DFT (r2SCAN) run on NbW5Mo4 in P4/mmm finished: nearest neighbours (W–Mo) = 2.73 Å, nearest neighbours (Nb–W) = 2.79 Å
DFT (r2SCAN) run on La3Mn4Sn4 in Immm finished: nearest neighbours (Mn–Mn) = 2.79 Å, nearest neighbours (Mn–Sn) = 2.80 Å, nearest neighbours (La–Sn) = 3.29 Å
DFT (r2SCAN) run on TaVSi in P-62m finished: nearest neighbours (V–Si) = 2.41 Å, nearest neighbours (Ta–Si) = 2.65 Å
DFT (r2SCAN) run on MgPd6Sb2 in C2/m finished: nearest neighbours (Mg–Pd) = 2.66 Å, nearest neighbours (Pd–Sb) = 2.67 Å
DFT (r2SCAN) run on Ca4Mg in I4/m finished: nearest neighbours (Ca–Mg) = 3.45 Å
r²SCAN+U run on ZnCr2GeO6 in R3 finished: nearest neighbours (Ge–O) = 1.86 Å, nearest neighbours (Zn–O) = 1.96 Å, nearest neighbours (Cr–O) = 1.97 Å
r²SCAN+rVV10 run on Rb2NbI2Cl4 in Fmmm finished: nearest neighbours (Nb–Cl) = 2.37 Å, nearest neighbours (Nb–I) = 2.83 Å, nearest neighbours (Rb–Cl) = 3.69 Å
r²SCAN+rVV10 run on Cs3K3SrI8 in R-3m finished: nearest neighbours (Sr–I) = 3.30 Å, nearest neighbours (K–I) = 3.51 Å, nearest neighbours (Cs–I) = 3.80 Å